Simulation summary

Q: What does SCC-DFTB+LJ (tight binding) give for C12H8O2S (C2/c) (external pressure of 0.5 GPa)?
A: The calculated band-gap energy is 3.6 eV.

Q: What does DFT-PBEsol give for barium hexafluoronickelate(IV) (R-3m) (+3% biaxial strain parallel to (0001))?
A: The calculated band-gap energy is 1.4 eV.

Q: What does HSE12 give for Ti2TaMoC3 (P-1) (P-1 order with 80% unlike pairs)?
A: The calculated band-gap energy is 0.0 eV.

Task: estimate the BEEF-vdW result for TaMnSe5 (P21/m) (without spin polarization).
Answer: calculated band-gap energy 0.0 eV